At the DFT-PBEsol level, Ir_3 supported on Ge(100)(2×1)-H, two H per dimer (one on each dimer atom) (lowest-energy isomer located, incl. any surface reaction) (remark: the same calculation in r2SCAN+rVV10 missed its lab check; it reacts with the surface, and a lower structure may well be missing) shows an energy per atom to break the cluster up completely into isolated adatoms on the surface of 0.72 eV and an E_form per atom (vs. bulk metal) of 1.00 eV.
According to DFT-PBEsol, a 6-atom Bi cluster on bare rutile TiO2(110) (lowest form found, unreacted with the surface) (remark: the same calculation in r2SCAN+rVV10 missed its lab check; depends on the slab's thickness) has an energy per atom to break the cluster up completely into isolated adatoms on the surface of 1.52 eV, a single-atom removal energy, referenced to an isolated adatom on the surface of 1.35 eV, an average binding energy per atom of the supported cluster, free-atom reference (positive = bound) of 2.56 eV, a splitting energy into 4-atom + 2-atom adsorbed clusters of 1.42 eV and a splitting energy into 3-atom + 3-atom adsorbed clusters of 0.99 eV.
At the r2SCAN+rVV10 level, a cluster of 4 Bi atoms on a WS2 monolayer (most stable configuration found, no reaction with the surface) (remark: this method missed its lab check) shows an energy per atom to break the cluster up completely into isolated adatoms on the surface of 1.85 eV, a single-atom removal energy, referenced to an isolated adatom on the surface of 3.17 eV, an average binding energy per atom of the supported cluster, free-atom reference (positive = bound) of 2.13 eV and a splitting energy into 2-atom + 2-atom adsorbed clusters of 3.26 eV.
At the DFT-PBEsol level, 4-atom Fe cluster supported on α-cristobalite SiO2(101) with a single-silanol density of 4.9 nm⁻² (most stable configuration found, no reaction with the surface) (remark: the same calculation in r2SCAN+rVV10 missed its lab check; may include a change of the surface itself; rests on an intact structure that is metastable against reacting with the surface) shows an energy per atom to break the cluster up completely into isolated adatoms on the surface of 2.10 eV, a single-atom removal energy, referenced to an isolated adatom on the surface of 3.40 eV, an E_form per atom (vs. bulk metal) of 2.79 eV, an average binding energy per atom of the supported cluster, free-atom reference (positive = bound) of 2.86 eV and a splitting energy into 2-atom + 2-atom adsorbed clusters of 3.20 eV.
At the DFT-PBEsol level, Ta_5/RuAl(110) (clean surface) (most stable configuration found, no reaction with the surface) (remark: the same calculation in r2SCAN+rVV10 missed its lab check) shows an energy per atom to break the cluster up completely into isolated adatoms on the surface of -0.04 eV, a single-atom removal energy, referenced to an isolated adatom on the surface of 0.25 eV, an E_form per atom (vs. bulk metal) of 0.71 eV, an average binding energy per atom of the supported cluster, free-atom reference (positive = bound) of 8.22 eV and a splitting energy into 3-atom + 2-atom adsorbed clusters of 0.85 eV.
At the rev-vdW-DF2 level, a cluster of 5 Sn atoms on a MoTe2 monolayer (most stable configuration found, no reaction with the surface) (remark: the same calculation in r2SCAN+rVV10 missed its lab check) shows an energy per atom to break the cluster up completely into isolated adatoms on the surface of 1.47 eV, a single-atom removal energy, referenced to an isolated adatom on the surface of 1.91 eV and a splitting energy into 3-atom + 2-atom adsorbed clusters of 2.10 eV.
According to r2SCAN+rVV10, Al_3 on hydroxylated m-HfO2(-111) (2.3 terminal and 2.3 bridging OH groups per nm²) (most stable configuration found, no reaction with the surface) (remark: this method missed its lab check; rests on an intact structure that is metastable against reacting with the surface) has an energy per atom to break the cluster up completely into isolated adatoms on the surface of 0.15 eV, a single-atom removal energy, referenced to an isolated adatom on the surface of 0.61 eV, an E_form per atom (vs. bulk metal) of 1.14 eV and an average binding energy per atom of the supported cluster, free-atom reference (positive = bound) of 2.60 eV.
According to rev-vdW-DF2, a 6-atom palladium cluster supported on monolayer HfS2 in the 1T phase (most stable configuration found, no reaction with the surface) (remark: the same calculation in r2SCAN+rVV10 missed its lab check; a larger cell may hold a lower, longer shape) has an energy per atom to break the cluster up completely into isolated adatoms on the surface of -0.28 eV, a single-atom removal energy, referenced to an isolated adatom on the surface of -0.51 eV, an E_form per atom (vs. bulk metal) of 0.90 eV, an average binding energy per atom of the supported cluster, free-atom reference (positive = bound) of 3.12 eV and a splitting energy into 3-atom + 3-atom adsorbed clusters of -0.51 eV.